crystal  space group  system  theory  bulk modulus [GPa]
ordered In2Se0.5S0.5  No. 166  2 + 2 superlattice  PET-MAD-S 1.6 (machine-learned potential)  25
NbAsP  P2/m  1 + 1 superlattice  PET-MAD-S 1.6 (machine-learned potential)  117
Zr3Ta3AlIr  No. 155  2 + 2 superlattice  MACE-MPA-0 (machine-learned potential)  152
Sr2CaMgCd2Sb2As2  Cm  -  MACE-MPA-0 (machine-learned potential)  40
VSnO4  P-421m  2 + 2 superlattice  MACE-MPA-0 (machine-learned potential)  201
ordered Zr0.5Ti0.5NiPd  No. 65  1 + 1 superlattice  MACE-MPA-0 (machine-learned potential)  132
ordered SrSe0.25S0.25Te0.5  No. 25  -  PET-OMat-S (machine-learned potential)  37
V6PdPt  P-4m2  2 + 2 superlattice  PET-OMAD-S (machine-learned potential)  214
ZrTaC2  R-3m  1 + 1 superlattice  r2SCAN  283
PtAuAl  No. 65  1 + 1 superlattice  PET-OMat-S (machine-learned potential)  144
LaAg2AlIn  No. 107  1 + 1 superlattice  PET-OMat-S (machine-learned potential)  67
ordered Ta0.5Nb0.5Zn2Tl  No. 123  1 + 1 superlattice  SevenNet-l3i5 (machine-learned potential)  93
VZnAl2  No. 119  -  PET-OMAD-S (machine-learned potential)  123
InGa2AsPSb  Pmm2  1 + 1 superlattice  PET-MAD-S 1.6 (machine-learned potential)  58
Hg2Cd2S2TeSe  R3m  1 + 1 superlattice  Stillinger-Weber (force field)  54
LiCo2Si  No. 225  -  HSE12s  198